At the DFT (r2SCAN) level, NbWMo (space group No. 107) shows a density of states within about 0.2 eV of the Fermi level of 0.395 states/eV per atom and a mean Fermi velocity of 8.179 10⁵ m/s.